The neutral H interstitial (Hᵢ) in PdNb₈ in I4/mmm (27-atom simulation cell) was studied in HSEsol, where its average DOS within approximately ±0.4 eV of the Fermi level equals 0.663 states/eV per atom.